Calculated properties

Co20Al80 (amorphous), melt-quenched, frozen ions by r2SCAN + Kubo-Greenwood on PBEsol geometries (remark: this method missed its lab check on glasses; a learned potential made the glass) -> residual electrical resistivity ρ_res 137 micro-ohm cm